Calculated properties

PBEsol on r²SCAN geometries predicts that the model's only W atom bonded to eight W and three O in the electrode in a stack of W(110)/m-HfO$_{2}$(010)/W(110) (+5.6 O/nm²) (remark: atoms' shifts narrowly missed their lab check; one small model of the interface) has an initial-state W 4f binding-energy shift (relative to the mean line inside the electrode) of 0.73 eV.